Calculated properties

Crystal; Symmetry; Case; Method; Remark; Result
rutile stannic oxide; P4₂/mnm; Fe substituting for Sn, most stable configuration of each charge state; DFT-HSE06; "the supercell may bias an open shell's anisotropy; not checked against measurements"; "dE_f/dε for biaxial strain in the (001) plane, tension positive, q = 0 4 meV/%; strain coefficient of the formation energy for uniaxial stress along [100], tension positive, charge state q = 0 1 meV/%"
gaseous InCl(NH2); -; name: amidochloroindium; binary-encounter-Bethe (BEB) theory on G0W0 levels//ωB97X-D3(BJ); this method missed its lab check; peak electron-impact total ionization cross section (TICS) 10.9 Å²
SiGe (F-43m) with Be on 3.12% of the Ge sites (7.3×10²⁰ cm⁻³); -; ordered alloy, periodic array of neutral dopants, at the undoped r2SCAN lattice, site symmetry -43m; DFT-r2SCAN; not checked against measurements; "interatomic distance from Be averaged over its first nearest neighbors (1NN) 2.229 Å; deviation of the beryllium position from the ideal site 0.00 Å; mean nearest-neighbour distance at the substitution site in the pristine host 2.402 Å"
perovskite SrHfO₃ with 1 Bi and 1 Na both substituting for Sr per 8 formula units; -; most stable configuration found, fully relaxed, P1 symmetry, pseudocubic a ≤ b ≤ c, clamped single-domain values at 0 K; r²SCAN+rVV10 with PBEsol's Born charges and ε∞; "not checked against measurements; functionals give different space groups; the cell is polar, so this may be a frozen ferroelectric's response; its force constants are noisier than usual"; "induced polarization P_ind at E = 1 MV/cm (along c, softer polarity) 4.36 μC/cm2; energy stored per unit volume at 1 MV/cm with the field along c in the more easily polarised sense 2.42 J/cm³"
clean β-Ga₂O₃(010) surface; -; "Cl atom (in Cl2HSi; bonded to Si) of reacted SiHCl3 (split into Cl2HSi (on Ga and O) and Cl (on Ga)), at a coverage of 0.73/nm²"; PBEsol ΔSCF on r²SCAN+rVV10 geometries; "its lab check passed, but had no case like this; the surface is metastable, as it has a lower form; other products may be lower"; Cl 2p3/2 core-level binding energy (CLBE, from the surface's pre-adsorption vacuum level, aligned to one measured peak) 206.33 eV
aluminium nitride; -; defect pair of Li substituting for Al and Mg substituting for Al, charge 0, spin 3/2, about Cs symmetry, nucleus: Al with 4 N at 1.87 to 1.89 Å, 3.74 Å from the atom with the most spin, mean of 2 alike; PBEsol on HSE06 geometries; -; "²⁷Al quadrupolar coupling constant 3.16 MHz; net spin within the atom's Voronoi cell 0.000 electrons"
Me3SiCl on pristine GaP(110); -; molecularly adsorbed at 0.80 per nm²; RPBE-D3//r²SCAN+rVV10; the same calculation in r2SCAN+rVV10 missed its lab check; adsorption energy (negative if bound) -0.49 eV
germanium; -; N–vacancy pair, at the measured lattice, charge -3, C3v symmetry, local vibrational mode: the only one, 2-fold degenerate; DFT-r2SCAN; a nearby empty level may soften the modes too much; Δω_harm (¹⁴N → ¹⁵N at the defect N) -16.9 cm-1
the reaction Zr(N(CH3)2)2* → Zr(N(CH3)2)* + N(CH3)2* on Al-terminated D023-ZrAl3(110); -; -; optB88-vdW//rev-vdW-DF2; this method puts whole depositions too far uphill; surface reaction energy ΔE, each adsorbate in its own cell 0.00 eV
bare NiSi (010) substrate (Pnma axes, b < a, c); -; "surface Si atom (bonded to 4 Ni and Si, and to Zr of the adsorbate; 0.2 Å above the adsorbate-free surface's top heavy atom) beside intact adsorbed ZrCp(NMe2)3, at a coverage of 0.44/nm²"; PBEsol ΔSCF on r²SCAN+rVV10 geometries; "its lab check passed, but had no case like this; the thin slab distorts; the surface is metastable, as it has a lower form; partly dissociated, with a bond stretched by over 18%"; "Si 2p3/2 BE (vs. EF, one-point calibration to experiment) 99.07 eV; XPS chemical shift of Si 2p3/2 from the substrate component -0.69 eV"
dissociation of adsorbed IrF₂ into adsorbed IrF and F on Ir(100); -; -; r²SCAN+rVV10//rev-vdW-DF2; the same calculation in rev-vdW-DF2 missed its lab check; activation barrier relative to the adsorbed reactant 0.10 eV
hafnium monocarbide; Fm3̄m; Ir hopping between interstitial positions; optB86b-vdW on r²SCAN geometries; not checked against measurements; "barrier to long-range 3D migration 1.81 eV; highest saddle-point energy along the Ir diffusion path relative to bulk Ir 9.84 eV; energy cost of the true interstitial over the most stable form, where it replaces a host atom on its site 0.97 eV; activation energy for migration as a true interstitial, with no stop on a host atom's site 0.84 eV"
β-Si₃N₄(0001) with NH₂ and NH coverages of 6.0 and 6.0 nm⁻²; -; etch step (*N)2(*NH)SiCl + HF(g) + H2O(g) → (*N)2(*NH)SiF + HCl(g) + H2O(g) (HF replacing Cl, with H2O as the proton's relay), simulation cell of 1.50 nm²; HSE06-D3(BJ)//r²SCAN+rVV10; not checked against measurements; combined adsorption energy E_ads of both molecules in the pre-reaction complex (negative if favourable) -1.33 eV
titanium silicocarbide; P6₃/mmc; vanadium in an interstitial position; DFT-r2SCAN; not checked against measurements; solution energy of V relative to bulk V 1.88 eV
vdW heterobilayer (top layer CdCl₂, bottom layer SnSe₂, 0° twist, AbC BcA stacking); -; stacking notation starts at the bottom, capitals mark anions, common in-plane lattice imposed on the layers; HSE06-D3(BJ) on r²SCAN+rVV10 geometries; "not checked against measurements; sensitive to the layer spacing, which this method didn't relax"; ΔE relative to AbC AbC stacking 3.57 meV per unit cell
hafnium dioxide; Pca2₁; native O interstitial, spin-polarized, total moment 0 μB at charge state 0 and 1 μB at charge state -1; HISS; "a lower electronic state was found; one charge is never the lowest (negative U); such barriers missed their lab check, and real ones can be far lower"; classical hole-capture energy barrier from the crossing of the configuration-coordinate curves, initial charge -1 0.00 eV
monoclinic zirconium oxide; P2₁/c; defect pair of Sc substituting for Zr and an O vacancy, charge +2, spin 1/2, on the O site with 3 Zr at a mean 2.09 Å, about C1 symmetry, nucleus: Zr with 7 O at 2.05 to 2.36 Å, 2.36 Å from the atom with the most spin; DFT-HSE06; -; "quadrupole interaction constant eQV_zz/h for zirconium-91 -38.2 MHz; asymmetry of the EFG tensor 0.48; net spin within the atom's Voronoi cell -0.009 electrons; Ns↑ − Ns↓ in the atom's PAW sphere -0.002 electrons; d-projected spin magnetization within the atom's PAW sphere -0.007 electrons"
amorphous InGaO_x (In/Ga = 1/2); -; metal with a share of the trapped electrons at an O vacancy (charge 0); HSE06 on r²SCAN geometries; "such values missed their lab check, which had only other elements; a learned potential made the glass; some sites may ionize in a larger cell; some sites include a lasting rearrangement of the glass"; "average magnitude of C_Q = e²qQ/h for ¹¹⁵In over 25 sites where the species is In 317 MHz; lower end of the range of ¹¹⁵In C_Q magnitudes at 25 indium sites 111 MHz; max. absolute ¹¹⁵In QCC (C_Q, 25 In sites) 523 MHz; 1σ width of the distribution of indium-115 quadrupolar coupling (C_Q) magnitudes over 25 In sites 104 MHz; absolute value of C_Q(¹¹⁵In), averaged over the 5 sites with 3-fold oxygen coordination 387 MHz; absolute value of C_Q(¹¹⁵In), averaged over the 14 sites with 4-fold oxygen coordination 289 MHz"
amorphous In-Zn oxide (In:Zn = 5:1); -; "O atom (of a hydroxyl; neighbours Zn at 1.96 Å (which has 4 O), In at 2.21 Å (6 O), In at 2.39 Å (6 O); H at 1.009 Å; 1.01 Å from the defect) at interstitial H (charge +1; as a hydroxyl; nearest metals Zn at 2.4 Å, In at 2.6 Å, In at 2.7 Å, In at 2.8 Å and Zn at 2.8 Å)"; LAK on r²SCAN geometries; "such values missed their lab check; a learned potential made the glass"; "¹⁷O quadrupole coupling C_Q (eQV_zz/h) -4.18 MHz; asymmetry ηQ of the quadrupole coupling tensor 0.22"
am-In₂O₃; -; "O atom (neighbours In at 2.07 Å (which has 5 O), In at 2.12 Å (6 O), In at 2.15 Å (6 O); 2.21 Å from the defect) at an O vacancy (charge +2; the missing O was bonded to 3 In; nearest metals In at 2.0 Å, In at 2.1 Å, In at 2.2 Å, In at 3.4 Å and In at 3.6 Å)"; DFT-r2SCAN; "such values missed their lab check; a learned potential made the glass"; "¹⁷O quadrupole coupling C_Q (eQV_zz/h) 5.23 MHz; asymmetry ηQ of the quadrupole coupling tensor 0.47"
wurtzite BeO; P63mc; vacancy of O next to interstitial H, charge -1, Cs symmetry, local vibrational mode: the 2nd highest of 3; DFT-r2SCAN; -; "harmonic vibrational wavenumber 1696 cm-1; harmonic vibrational frequency of the deuterated defect (H → D) 1258 cm-1"
copper dialuminide; I4/mcm; free-standing (101) slab, 0.75 nm thick,, atomic layers: 12, termination: Al on Cu (both surfaces), as-cut outer layer spacing: 0.34 Å, adsorbate: F (ordered, top surface, 4.3 atoms/nm²), temperature: 300 K, current direction: [11̄1̄], projection: atomic spheres; DFT-r2SCAN; -; "fraction of the ballistic conductance carried by layer 6 from the top (Al) 6.4 %; fraction of the ballistic conductance carried by layer 7 from the top (Al) 4.7 %; fraction of the ballistic conductance carried by layer 8 from the top (Cu) 14.9 %; fraction of the ballistic conductance carried by layer 9 from the top (Al) 5.2 %; fraction of the ballistic conductance carried by layer 10 from the top (Al) 4.8 %; fraction of the ballistic conductance carried by layer 11 from the top (Cu) 14.3 %"
amorphous InGaZnO4 with 6.9 OH per nm²; -; band of the torsion of CH3 bonded to C (2 modes per cell) at the reacting site before the step O-SiH2(NHtBu)* + H2O → O-SiH2(OH)* + tBuNH2 (earlier: SiH2(NHtBu)2 binds at O-H and loses NHtBu as tBuNH2), 1.2 nm² cell; r²SCAN+rVV10; "not checked against measurements; one small patch, and a learned potential made the glass"; IR intensity per cell with the field normal to the surface 0.0 km/mol
gas-phase conversion of HfCl₂I₂ to HfClI₃ via protonolysis by HI with release of HCl; -; -; ωB97X-D3(BJ); -; "change in entropy from reactants to products at 298 K and 1 bar -9.7 J/(mol K); ΔZPE_rxn 2.2 kJ/mol"
Mn in place of Ti paired with a vacancy of O at the head-to-tail 90° domain wall on (101) in tetragonal PbTiO3; -; charge 0, defect coordinates (0.5, 0.5, 0.5) and (0.5, 0.5, 1) referred to the non-polar parent unit cell, 1 defect / 89 Å² of wall; r²SCAN on r²SCAN+rVV10 geometries; not checked against measurements; "domain-wall binding energy of the defect (positive = bound) 0.072 eV; absolute value of the defect energy difference between the two domains 0.751 eV"
amorphous 2:1:2 indium-gallium-zinc oxide; -; O atom (bonded to 1 In, 1 Ga and 2 Zn at 1.84 to 2.21 Å), quenched structure 6, no defects; HSE06 on r²SCAN geometries; "such values missed their lab check; a learned potential made the glass"; ¹⁷O quadrupole coupling C_Q (eQV_zz/h) -2.48 MHz
single interstitial Zn atom in a-Ru₈₀P₂₀; -; relaxation started from the biggest holes in the network, averaged over sites; DFT-r2SCAN; "not checked against measurements; a learned potential made the glass"; solution energy relative to bulk Zn 0.49 eV
elemental silicon; -; defect pair of a substitutional Au dopant and a substitutional Se dopant, charge +1, spin 1, about C3v symmetry, nucleus: Si with 4 Si at 2.35 to 2.36 Å, 5.84 Å from the atom with the most spin, mean of 3 alike; DFT-HSE06; "the ground state is unsure; the isotropic part lacks core polarization"; "isotropic hyperfine constant a(²⁹Si) -5.89 MHz; axial spin-dipolar term b of the ²⁹Si A-tensor (A∥ = a_iso + 2b) -1.42 MHz"
Ru(CH₂CHCHCH₂)(CO)₃ on the (0001) surface of ruthenium precovered with 10.1 hydrogen atoms per nm²; -; in-plane cell area 1.59 nm²; RPBE//rev-vdW-DF2; "the same calculation in rev-vdW-DF2 missed its lab check on clean surfaces; a ligand is bound by another atom than usual; the search may have missed a lower arrangement of the layer"; "adsorption energy E_ads (negative = bound) -0.80 eV; change in adsorbate binding energy from the clean surface (positive = weakened, negative = strengthened) 0.81 eV"
amorphous InZnO_x (In/Zn = 1/1); -; "Zn atom (bonded to 5 O; to 4 O without the defect; 2.51 Å from the defect) at interstitial H (charge -1; as a hydroxyl; nearest metals Zn at 2.5 Å, Zn at 2.7 Å, In at 2.8 Å, In at 2.8 Å and In at 3.0 Å)"; HSE06 on r²SCAN geometries; "such values missed their lab check; a learned potential made the glass; it may ionize in a larger cell; metals trap two of the electrons, and in HSE06 such forms are almost never as stable as charge +1"; QCC C_Q for Zn-67 16.7 MHz
amorphous InGaO_x (In/Ga = 1/5); -; "Ga atom (bonded to 4 O; 3.86 Å from the defect) at interstitial H (charge -1; as a hydroxyl; nearest metals Ga at 2.2 Å, Ga at 2.3 Å, In at 2.7 Å, Ga at 3.3 Å and Ga at 3.6 Å)"; DFT-r2SCAN; "such values missed their lab check; a learned potential made the glass; the structure isn't a minimum in HSE06; it may ionize in a larger cell; metals trap two of the electrons, and in HSE06 such forms are almost never as stable as charge +1"; "⁷¹Ga C_Q 14.2 MHz; asymmetry ηQ of the quadrupole coupling tensor 0.40"
N vacancy near the SiO₂/polar-GaN interfaces; -; 5.9 Å into the GaN from interface 2, the N face, (000-1), of GaN against SiO2, at a site bonded to 4 Ga, Fermi level at the VBM of GaN, against N2 molecules; DFT-r2SCAN; "one site in one model; not checked against measurements"; "formation energy (q = +2) 1.93 eV; formation energy (q = +1) 1.87 eV; formation energy (q = 0) 4.16 eV; formation energy (q = -1) 6.60 eV"